crystal  space group  functional  spectral width of the indefinite-permittivity range [eV]  interband ε2 averaged over 800–2500 nm
La2RhZn4Ga3  P-4m2  DFT (r2SCAN)  0.00  41
BaSr₂Au₆  P6/mmm  DFT (r2SCAN)  0.00  12
Rh6B2P  C2/m  DFT (r2SCAN)  0.00  34
Ti₆RhIr  Cmmm  DFT (r2SCAN)  0.00  50
Sc₁₁Ag₄Al₉  Cmmm  DFT (r2SCAN)  0.00  35
NiRh₃Al₄  P4/mmm  DFT (r2SCAN)  0.00  29
BaCu₂Zn₃  P6/mmm  DFT (r2SCAN)  0.00  35
PtCu₂Zn  Pmmn  DFT (r2SCAN)  0.00  34